DFT results

amorphous ternary oxide containing gallium and zinc in a mole ratio of 5 to 1, Ga atom (bonded to 5 O; 2.55 Å from the defect) at interstitial H (charge -1; as a hydroxyl; nearest metals Ga at 2.4 Å, Ga at 2.6 Å, Ga at 2.6 Å, Ga at 2.8 Å and Zn at 2.8 Å) by DFT-r2SCAN (remark: not checked against measurements; a learned potential made the glass; it may ionize in a larger cell; metals trap two of the electrons, and in HSE06 such forms are almost never as stable as charge +1; includes a lasting rearrangement of the glass; without the cell's charged background, about 0.2 eV higher per unit of positive charge; with the core hole its sign may differ) -> initial-state Ga 1s binding-energy shift (relative to its element's mean in the defect-free film) 0.04 eV, initial-state Ga 1s binding-energy shift (relative to the same atom without the defect) 0.20 eV
a-InGaZnO₄ model prepared by cooling at 270 K/ps, Ga atom (bonded to 4 O; 2.78 Å from the defect) at interstitial H (charge -1; as H on metal; nearest metals Ga at 1.6 Å, Ga at 2.2 Å, In at 2.2 Å, Ga at 2.8 Å and Zn at 3.0 Å) by DFT-r2SCAN (remark: not checked against measurements; a learned potential made the glass; usually not the lowest form at this charge; without the cell's charged background, about 0.2 eV higher per unit of positive charge; with the core hole its sign may differ) -> initial-state Ga 1s binding-energy shift (relative to its element's mean in the defect-free film) -0.27 eV, initial-state Ga 1s binding-energy shift (relative to the same atom without the defect) -0.04 eV
amorphous form of Ga₂O₃, Ga atom (bonded to 5 O; 3.62 Å from the defect) at interstitial H (charge -1; as H on metal; nearest metals Ga at 1.6 Å, Ga at 2.8 Å, Ga at 2.9 Å, Ga at 3.0 Å and Ga at 3.2 Å) by DFT-r2SCAN (remark: not checked against measurements; a learned potential made the glass; usually not the lowest form at this charge; without the cell's charged background, about 0.2 eV higher per unit of positive charge; with the core hole its sign may differ) -> initial-state Ga 1s binding-energy shift (relative to its element's mean in the defect-free film) -0.42 eV, initial-state Ga 1s binding-energy shift (relative to the same atom without the defect) -0.22 eV
amorphous In-Ga-Zn oxide (In:Ga:Zn = 3:2:1), Ga atom (bonded to 4 O; 3.03 Å from the defect) at an O vacancy (charge 0; the missing O was bonded to 2 In and 1 Ga; nearest metals In at 1.8 Å, In at 2.3 Å, Ga at 2.6 Å, Ga at 3.0 Å and Ga at 3.3 Å) by DFT-r2SCAN (remark: not checked against measurements; a learned potential made the glass; it may ionize in a larger cell; with the core hole its sign may differ) -> initial-state Ga 1s binding-energy shift (relative to its element's mean in the defect-free film) 0.02 eV, initial-state Ga 1s binding-energy shift (relative to the same atom without the defect) 0.05 eV
amorphous In-Ga-Zn-O (In:Ga:Zn = 2:2:1), Ga atom (bonded to 4 O; 3.45 Å from the defect) at interstitial H (charge -1; as a hydroxyl; nearest metals Ga at 2.7 Å, In at 2.7 Å, In at 2.8 Å, In at 2.9 Å and In at 3.1 Å) by DFT-r2SCAN (remark: not checked against measurements; a learned potential made the glass; metals trap two of the electrons, and in HSE06 such forms are almost never as stable as charge +1; without the cell's charged background, about 0.2 eV higher per unit of positive charge; with the core hole its sign may differ) -> initial-state Ga 1s binding-energy shift (relative to its element's mean in the defect-free film) -0.18 eV, initial-state Ga 1s binding-energy shift (relative to the same atom without the defect) -0.04 eV
amorphous In-Ga-Zn-O (In:Ga:Zn = 2:1:2), Ga atom (neighbours O at 1.83, 1.84, 1.85 and 1.97 Å; nearest metal In at 2.90 Å), pristine, quenched model 3 by DFT-r2SCAN (remark: not checked against measurements; a learned potential made the glass) -> initial-state Ga 1s binding-energy shift (relative to its element's mean in the defect-free film) -0.14 eV
amorphous In-Ga-Zn-O (In:Ga:Zn = 2:1:1), Ga atom (bonded to 5 O; 2.51 Å from the defect) at an O vacancy holding one H (charge +1; as H on metal; the missing O was bonded to 1 In, 1 Ga and 1 Zn; nearest metals Zn at 1.7 Å, In at 2.1 Å, Ga at 2.5 Å, Ga at 3.0 Å and Zn at 3.6 Å) by DFT-r2SCAN (remark: not checked against measurements; a learned potential made the glass; includes a lasting rearrangement of the glass; without the cell's charged background, about 0.2 eV higher per unit of positive charge; with the core hole its sign may differ) -> initial-state Ga 1s binding-energy shift (relative to its element's mean in the defect-free film) 0.47 eV, initial-state Ga 1s binding-energy shift (relative to the same atom without the defect) 0.30 eV
amorphous In-Ga-Zn-O (In:Ga:Zn = 3:1:1), Ga atom (bonded to 4 O; 3.78 Å from the defect) at interstitial H (charge -1; as a hydroxyl; nearest metals Ga at 2.5 Å, In at 2.7 Å, In at 3.0 Å, In at 3.0 Å and In at 3.3 Å) by DFT-r2SCAN (remark: not checked against measurements; a learned potential made the glass; it may ionize in a larger cell; metals trap two of the electrons, and in HSE06 such forms are almost never as stable as charge +1; includes a lasting rearrangement of the glass; without the cell's charged background, about 0.2 eV higher per unit of positive charge; with the core hole its sign may differ) -> initial-state Ga 1s binding-energy shift (relative to its element's mean in the defect-free film) 0.13 eV, initial-state Ga 1s binding-energy shift (relative to the same atom without the defect) 0.00 eV
amorphous ternary oxide containing gallium and zinc in a mole ratio of 1 to 2, Ga atom (bonded to 4 O; 3.49 Å from the defect) at interstitial H (charge +1; as a hydroxyl; nearest metals Zn at 2.5 Å, Zn at 2.7 Å, Zn at 2.8 Å, Ga at 2.8 Å and Ga at 3.1 Å) by DFT-r2SCAN (remark: not checked against measurements; a learned potential made the glass; includes a lasting rearrangement of the glass; without the cell's charged background, about 0.2 eV higher per unit of positive charge; with the core hole its sign may differ) -> initial-state Ga 1s binding-energy shift (relative to its element's mean in the defect-free film) -0.12 eV, initial-state Ga 1s binding-energy shift (relative to the same atom without the defect) 0.12 eV
amorphous In-Ga-Zn-O (In:Ga:Zn = 1:1:2), Ga atom (bonded to 5 O; 2.49 Å from the defect) at an O vacancy holding one H (charge +1; as H on metal; the missing O was bonded to 1 In, 1 Ga and 2 Zn; nearest metals Zn at 1.6 Å, In at 2.0 Å, Ga at 2.5 Å, Zn at 3.1 Å and Zn at 3.3 Å) by DFT-r2SCAN (remark: not checked against measurements; a learned potential made the glass; includes a lasting rearrangement of the glass; without the cell's charged background, about 0.2 eV higher per unit of positive charge; with the core hole its sign may differ) -> initial-state Ga 1s binding-energy shift (relative to its element's mean in the defect-free film) 0.23 eV, initial-state Ga 1s binding-energy shift (relative to the same atom without the defect) 0.60 eV
amorphous In-Ga-Zn-O (In:Ga:Zn = 1:3:2), Ga atom (neighbours O at 1.85, 1.85, 1.87 and 2.00 Å; nearest metal Ga at 2.91 Å), pristine, quenched model 2 by DFT-r2SCAN (remark: not checked against measurements; a learned potential made the glass) -> initial-state Ga 1s binding-energy shift (relative to its element's mean in the defect-free film) -0.12 eV
amorphous In-Ga-Zn-O (In:Ga:Zn = 1:1:4), Ga atom (bonded to 4 O; 3.20 Å from the defect) at interstitial H (charge -1; as H on metal; nearest metals Zn at 1.7 Å, In at 1.8 Å, Zn at 2.6 Å, Ga at 3.2 Å and Zn at 3.2 Å) by DFT-r2SCAN (remark: not checked against measurements; a learned potential made the glass; usually not the lowest form at this charge; without the cell's charged background, about 0.2 eV higher per unit of positive charge; with the core hole its sign may differ) -> initial-state Ga 1s binding-energy shift (relative to its element's mean in the defect-free film) 0.02 eV, initial-state Ga 1s binding-energy shift (relative to the same atom without the defect) -0.01 eV
amorphous Ga-Zn oxide (Ga:Zn = 1:1), Ga atom (neighbours O at 1.83, 1.85 and 1.91 Å; H at 1.56 Å; nearest metal Zn at 2.85 Å; 1.56 Å from the defect) at interstitial H (charge -1; as H on metal; nearest metals Ga at 1.6 Å, Zn at 2.4 Å, Ga at 3.0 Å, Ga at 3.2 Å and Zn at 3.3 Å) by DFT-r2SCAN (remark: not checked against measurements; a learned potential made the glass; usually not the lowest form at this charge; without the cell's charged background, about 0.2 eV higher per unit of positive charge; with the core hole its sign may differ) -> initial-state Ga 1s binding-energy shift (relative to its element's mean in the defect-free film) -0.27 eV, initial-state Ga 1s binding-energy shift (relative to the same atom without the defect) -0.28 eV
amorphous In-Ga-Zn-O (In:Ga:Zn = 5:1:3), Ga atom (neighbours O at 1.94, 1.97, 2.00, 2.02, 2.06 and 2.20 Å; nearest metal Zn at 2.87 Å), pristine, quenched model 4 by DFT-r2SCAN (remark: not checked against measurements; a learned potential made the glass) -> initial-state Ga 1s binding-energy shift (relative to its element's mean in the defect-free film) -0.16 eV
amorphous ternary oxide containing indium and gallium in a mole ratio of 1 to 5, Ga atom (bonded to 6 O; to 5 O without the defect; 2.81 Å from the defect) at interstitial H (charge -1; as a hydroxyl; nearest metals Ga at 2.3 Å, Ga at 2.4 Å, In at 2.6 Å, Ga at 2.8 Å and Ga at 3.0 Å) by DFT-r2SCAN (remark: not checked against measurements; a learned potential made the glass; metals trap two of the electrons, and in HSE06 such forms are almost never as stable as charge +1; without the cell's charged background, about 0.2 eV higher per unit of positive charge; with the core hole its sign may differ) -> initial-state Ga 1s binding-energy shift (relative to its element's mean in the defect-free film) -0.52 eV, initial-state Ga 1s binding-energy shift (relative to the same atom without the defect) -0.67 eV
amorphous In-Ga-Zn-O (In:Ga:Zn = 4:2:3), Ga atom (bonded to 4 O; 3.08 Å from the defect) at interstitial H (charge +1; as a hydroxyl; nearest metals Zn at 2.3 Å, Zn at 2.4 Å, In at 2.7 Å, In at 2.8 Å and Ga at 2.9 Å) by DFT-r2SCAN (remark: not checked against measurements; a learned potential made the glass; the structure isn't a minimum in HSE06; includes a lasting rearrangement of the glass; without the cell's charged background, about 0.2 eV higher per unit of positive charge; with the core hole its sign may differ) -> initial-state Ga 1s binding-energy shift (relative to its element's mean in the defect-free film) 0.32 eV, initial-state Ga 1s binding-energy shift (relative to the same atom without the defect) 0.28 eV
amorphous In-Ga-Zn-O (In:Ga:Zn = 4:1:1), Ga atom (bonded to 4 O and 1 H; to 6 O without the defect; 1.74 Å from the defect) at an O vacancy holding one H (charge -1; as H on metal; the missing O was bonded to 2 In, 1 Ga and 1 Zn; nearest metals Zn at 1.8 Å, In at 1.8 Å, Zn at 2.5 Å, In at 2.7 Å and In at 3.5 Å) by DFT-r2SCAN (remark: not checked against measurements; a learned potential made the glass; it may ionize in a larger cell; metals trap two of the electrons, and in HSE06 such forms are almost never as stable as charge +1; without the cell's charged background, about 0.2 eV higher per unit of positive charge; with the core hole its sign may differ) -> initial-state Ga 1s binding-energy shift (relative to its element's mean in the defect-free film) -0.07 eV, initial-state Ga 1s binding-energy shift (relative to the same atom without the defect) 0.07 eV
amorphous ternary oxide containing indium and gallium in a mole ratio of 3 to 1, Ga atom (neighbours O at 1.81, 1.85, 1.86 and 1.86 Å; nearest metal Ga at 3.15 Å; 3.82 Å from the defect) at an O vacancy (charge +2; the missing O was bonded to 3 In and 1 Ga; nearest metals In at 2.4 Å, In at 2.4 Å, In at 2.7 Å, Ga at 3.0 Å and Ga at 3.5 Å) by DFT-r2SCAN (remark: not checked against measurements; a learned potential made the glass; includes a lasting rearrangement of the glass; without the cell's charged background, about 0.2 eV higher per unit of positive charge; with the core hole its sign may differ) -> initial-state Ga 1s binding-energy shift (relative to its element's mean in the defect-free film) -0.61 eV, initial-state Ga 1s binding-energy shift (relative to the same atom without the defect) -0.40 eV
amorphous In-Ga-Zn-O (In:Ga:Zn = 1:2:1), Ga atom (bonded to 4 O; 3.05 Å from the defect) at interstitial H (charge -1; as a hydroxyl; nearest metals Ga at 2.4 Å, In at 2.5 Å, Ga at 3.0 Å, In at 3.3 Å and Ga at 3.3 Å) by DFT-r2SCAN (remark: not checked against measurements; a learned potential made the glass; metals trap two of the electrons, and in HSE06 such forms are almost never as stable as charge +1; includes a lasting rearrangement of the glass; without the cell's charged background, about 0.2 eV higher per unit of positive charge; with the core hole its sign may differ) -> initial-state Ga 1s binding-energy shift (relative to its element's mean in the defect-free film) 0.17 eV, initial-state Ga 1s binding-energy shift (relative to the same atom without the defect) -0.08 eV
amorphous ternary oxide containing gallium and zinc in a mole ratio of 2 to 1, Ga atom (bonded to 4 O; 2.69 Å from the defect) at an O vacancy holding two H (charge +2; as one H on metal and a hydroxyl; the missing O was bonded to 3 Ga; nearest metals Ga at 1.6 Å, Ga at 2.0 Å, Ga at 2.7 Å, Ga at 3.4 Å and Ga at 3.4 Å) by DFT-r2SCAN (remark: not checked against measurements; a learned potential made the glass; includes a lasting rearrangement of the glass; without the cell's charged background, about 0.2 eV higher per unit of positive charge; with the core hole its sign may differ) -> initial-state Ga 1s binding-energy shift (relative to its element's mean in the defect-free film) 0.38 eV, initial-state Ga 1s binding-energy shift (relative to the same atom without the defect) -0.27 eV
amorphous In-Ga-Zn-O (In:Ga:Zn = 5:1:6), Ga atom (bonded to 5 O; 3.75 Å from the defect) at an O vacancy holding one H (charge -1; as H on metal; the missing O was bonded to 2 In and 2 Zn; nearest metals Zn at 2.0 Å, Zn at 2.1 Å, In at 2.1 Å, In at 2.3 Å and In at 3.7 Å) by DFT-r2SCAN (remark: not checked against measurements; a learned potential made the glass; metals trap two of the electrons, and in HSE06 such forms are almost never as stable as charge +1; includes a lasting rearrangement of the glass; without the cell's charged background, about 0.2 eV higher per unit of positive charge; with the core hole its sign may differ) -> initial-state Ga 1s binding-energy shift (relative to its element's mean in the defect-free film) 0.07 eV, initial-state Ga 1s binding-energy shift (relative to the same atom without the defect) 0.02 eV
amorphous ternary oxide containing indium and gallium in a mole ratio of 1 to 2, Ga atom (bonded to 5 O; 2.70 Å from the defect) at interstitial H (charge -1; as a hydroxyl; nearest metals Ga at 2.3 Å, Ga at 2.6 Å, Ga at 2.7 Å, In at 2.8 Å and Ga at 3.1 Å) by DFT-r2SCAN (remark: not checked against measurements; a learned potential made the glass; metals trap two of the electrons, and in HSE06 such forms are almost never as stable as charge +1; includes a lasting rearrangement of the glass; without the cell's charged background, about 0.2 eV higher per unit of positive charge; with the core hole its sign may differ) -> initial-state Ga 1s binding-energy shift (relative to its element's mean in the defect-free film) 0.19 eV, initial-state Ga 1s binding-energy shift (relative to the same atom without the defect) 0.14 eV
amorphous Ga-Zn oxide (Ga:Zn = 1:5), Ga atom (bonded to 4 O; 3.91 Å from the defect) at an O vacancy (charge 0; the missing O was bonded to 2 Ga and 1 Zn; nearest metals Ga at 1.4 Å, Ga at 1.6 Å, Zn at 1.7 Å, Zn at 3.3 Å and Zn at 3.4 Å) by DFT-r2SCAN (remark: not checked against measurements; a learned potential made the glass; with the core hole its sign may differ) -> initial-state Ga 1s binding-energy shift (relative to its element's mean in the defect-free film) 0.20 eV, initial-state Ga 1s binding-energy shift (relative to the same atom without the defect) -0.04 eV
amorphous In-Ga-Zn-O (In:Ga:Zn = 2:3:1), Ga atom (bonded to 4 O and 1 H; to 4 O without the defect; 1.75 Å from the defect) at an O vacancy holding one H (charge -1; as H on metal; the missing O was bonded to 1 In and 2 Ga; nearest metals Ga at 1.6 Å, Ga at 2.2 Å, In at 2.5 Å, Ga at 2.7 Å and Ga at 3.5 Å) by DFT-r2SCAN (remark: not checked against measurements; a learned potential made the glass; it may ionize in a larger cell; metals trap two of the electrons, and in HSE06 such forms are almost never as stable as charge +1; without the cell's charged background, about 0.2 eV higher per unit of positive charge; with the core hole its sign may differ) -> initial-state Ga 1s binding-energy shift (relative to its element's mean in the defect-free film) 0.65 eV, initial-state Ga 1s binding-energy shift (relative to the same atom without the defect) 0.40 eV